Compound; Symmetry; Functional; Formation energy [eV/atom]; experiment
MnTlAs; P4/nmm; r2SCAN; -0.3; -
Rb₂K₂ZnP₂; R3̄m; LAK; -0.5; -
W₂Re₂Os₂BeB₂; Pbcn; r2SCAN; -0.2; -
Ba₂SbCl₃; Pnma; HSEsol; -2.2; -
La₂Co₂Te; P6₃/mmc; r2SCAN; -0.7; -
NP-LaPtSn; -; r2SCAN+rVV10; -1.2; -
Tl₄SBr₂; P4mm; r2SCAN+rVV10; -0.6; -
B₂O₃-II; -; r2SCAN+rVV10; -2.6; B2O3 (phase not stated): formation enthalpy -1263.6 kJ/mol (298 K)
LuCu₅S₄; Pm; r2SCAN; -0.7; -
SrHgO₂; P6₃/mmc; r2SCAN+rVV10; -1.9; -
WMnSb; F4̄3m; r2SCAN; 0.3; -
CsSrInSe₃; Cmcm; PBE; -1.3; -
LuThTaO6; Cm; r2SCANh; -3.6; -
Mn(HCO₃)₂; P2₁/c; r2SCAN+U+rVV10; -1.5; -
Tl₄(OCN)Cl₃; R3m; r2SCAN; -0.9; -
VPt₆Be; Fm3̄m; r2SCAN; -0.4; -
Mn₃TiO₆; R3; r2SCAN+rVV10; -2.4; -
GdSiTe3; R-3; r2SCAN+rVV10; -0.9; -
YCo₆; P4₂/mnm; r2SCAN; 0.0; -
LuYO₃; Cm; r2SCAN; -3.8; -
As₂SeS; P2₁; r2SCAN+rVV10; -0.1; -
Be₂AlB₂; Pmma; r2SCAN; 0.1; -
Tl₂SnAs₂S₆; P3̄; rev-vdW-DF2; -0.3; -
ScCrTe6; R-3; r2SCAN; -0.4; -